{"compound": "AlB2-type titanium diboride", "space_group": "P6/mmm, #191", "system": "neutral boron-site vacancy, supercell size: 24 atoms, chemical potential limit: Ti-rich", "method": "PET-OMAD-S (machine-learned potential)", "formation energy E_f [eV]": 1.40}
{"compound": "In2ScGaZn2O8", "space_group": "Pm, #6", "method": "SevenNet-l3i5 (machine-learned potential)", "ΔHf [eV atom⁻¹]": -1.91}
{"compound": "tin antimonide", "space_group": "I-4m2, #119", "system": "(1 0 0) facet, thickness t = 14.9 Å", "method": "AM05", "remark": "doubtful: it includes the strain energy of another functional's geometry", "surface formation energy [J/m2]": 0.32}
{"compound": "Ru5Si3", "space_group": "Pbam", "system": "(100) surface, 13.0 Å film", "method": "DFT-LDA", "WF [eV]": 4.81}